First-principles data

Ge3NiY2 [No. 191] was studied in vdW-DF-cx, where its density of states within about 0.4 eV of the Fermi level equals 0.389 states/eV per atom.

Within DFT-r2SCAN, Pt3O4 [Pm-3n] (-0.5% uniaxial strain along [001]) (remark: doubtful) is found to have a density of states within about 0.4 eV of the Fermi level of 0.618 states/eV per atom.

CoNiSi [Pnma] (at 15 GPa) was studied in DFT-r2SCAN, where its density of states within about 0.4 eV of the Fermi level equals 0.716 states/eV per atom.

Within DFT-PBEsol, Al9NbTi2 [No. 12] is found to have a density of states within about 0.4 eV of the Fermi level of 0.359 states/eV per atom.

Co3Fe7Ni3Pd [No. 99] was studied in HISS, where its density of states within about 0.4 eV of the Fermi level equals 0.276 states/eV per atom, its spin polarisation near the Fermi level equals -25.37 % and its largest spin moment on one atom equals 3.442 μB.

Within DFT-PBEsol, Al4Bi3In2P3 [No. 156] is found to have a density of states within about 0.4 eV of the Fermi level of 0.173 states/eV per atom.

Ba2O7Ru2 [No. 227] (at the lattice parameters of Ca2Ru2O7) was studied in DFT-PBEsol, where its density of states within about 0.4 eV of the Fermi level equals 0.644 states/eV per atom.

Ag13In3 [No. 38] (+2% strain applied along the [100] axis) was studied in DFT (LDA), where its density of states within about 0.4 eV of the Fermi level equals 0.292 states/eV per atom.